Calculations on C₆H₆BrN (space group P2₁/m, no. 11) (at 6 GPa) with PBEsol+D3 yield a calculated bandgap of 3.3 eV.